First-principles data

According to vdW-DF-cx, rock salt EuS has a single-crystal elastic constant C33 of 165 GPa, a single-crystal elastic constant C44 of 28.7 GPa and a single-crystal elastic constant C66 of 28.7 GPa. In experiments on EuS (Fm-3m), the C44 is 27.3 GPa (cubic, 77 K). According to BEEF-vdW, aragonite-type SrCO$_{3}$ has a single-crystal elastic constant C33 of 90.4 GPa, a single-crystal elastic constant C44 of 31.4 GPa and a single-crystal elastic constant C66 of 22.2 GPa. According to GGA-PBEsol, pyrite-type NiS$_{2}$ (Pa$\bar{3}$, No. 205) has a single-crystal elastic constant C33 of 172 GPa, a single-crystal elastic constant C44 of 58.9 GPa and a single-crystal elastic constant C66 of 58.9 GPa. At the AM05 level, delafossite CoPdO$_{2}$ shows a single-crystal elastic constant C33 of 562 GPa, a single-crystal elastic constant C44 of 62.0 GPa and a single-crystal elastic constant C66 of 99.9 GPa. At the r²SCAN level, monoclinic Cu$_{6}$Sn$_{5}$ shows a single-crystal elastic constant C33 of 146 GPa, a single-crystal elastic constant C44 of 37.1 GPa and a single-crystal elastic constant C66 of 41.4 GPa. According to r²SCAN0, rhombohedral B$_{6}$O (R$\bar{3}$m, No. 166) has a single-crystal elastic constant C33 of 502 GPa, a single-crystal elastic constant C44 of 196 GPa and a single-crystal elastic constant C66 of 256 GPa. At the r²SCAN0 level, bismuthinite (Bi$_{2}$S$_{3}$) shows a single-crystal elastic constant C33 of 54.2 GPa, a single-crystal elastic constant C44 of 30.6 GPa and a single-crystal elastic constant C66 of 4.0 GPa. According to vdW-DF2, B1 LiH has a single-crystal elastic constant C33 of 66.2 GPa, a single-crystal elastic constant C44 of 52.9 GPa and a single-crystal elastic constant C66 of 52.9 GPa. When it is measured, the C44 is 45.9 GPa (single crystal, 298 K, 7Li isotope, adiabatic).